Formula	Symmetry	Case	observed	Theory	Remark	Result
Pd2PtIn3	P-3m1, trigonal	-	-	GGA-PBEsol	-	V/N 17 Å³/atom
LuRhAu2	P4/mmm, tetragonal	-	-	r²SCAN	without LO-TO splitting	top zone-centre optical mode 161 cm⁻¹
double perovskite Sr2AlNbO6	-	uniaxially strained by +0.8% along [110]	-	r²SCAN	-	calculated band gap Eg 3.5 eV
β-cristobalite SiO2	I-42d	-	SiO2 (phase not stated): band gap = 9.0 eV (300 K)	DD-PBE0	-	calculated band gap Eg 10.4 eV
delafossite CuAlO2	R-3m	-2% uniaxial strain along [0001]	-	HSE06	-	calculated Eg (direct) 4.019 eV
In7P4Sb3	R3m, rhombohedral	-	-	PET-OMAD-S (machine-learned potential)	-	Hill shear modulus 22.91 GPa; modulus of elasticity (Hill average) 59.99 GPa; elastic stiffness c11 85.30 GPa; elastic stiffness c12 35.85 GPa; elastic stiffness c13 33.44 GPa; elastic stiffness c33 96.51 GPa
CuZr2N	R3m, rhombohedral	-	-	optB86b-vdW	-	electronic DOS in a window of about ±0.2 eV centered on the Fermi energy 0.478 states/eV per atom; average Fermi velocity 2.890 10⁵ m/s
LaScCu2Ga2	P-3m1	at 3 GPa	-	HSE06	-	calculated band gap Eg 0.0 eV
3C-AlN	-	(001) in-plane biaxial strain of -1.5%	unstrained AlN (zinc blende, F-43m): band gap = 5.34 eV (indirect)	DSH	-	calculated band gap Eg 5.3 eV
InGaCdO4	R3m, rhombohedral	with the lattice vectors of InGaZnO4	-	r²SCAN	-	mean nearest-neighbour distance 1.969 Å; mean Cd-site bond distance (CN = 4) 2.093 Å
CaHgO2	R-3m, rhombohedral	-	-	r²SCANh	-	calculated Eg (direct) 4.112 eV
KLi2As	Pmmn, orthorhombic	-	-	PBEsol+D3	-	V/N 22 Å³/atom
Ta4W4TiRu	P-1, triclinic	-	-	r²SCAN	-	bulk modulus B0 246 GPa
SnP	R3m, rhombohedral	-	-	r²SCAN+D3(BJ)	-	electronic DOS in a window of about ±0.2 eV centered on the Fermi energy 0.039 states/eV per atom
MgHg2Te3	Cmc21, orthorhombic	-	-	evGW@r²SCAN	-	calculated Eg (direct) 1.221 eV
Au5Ag	P2/m	-	-	r²SCAN+D3(BJ)	-	calculated band gap Eg 0.0 eV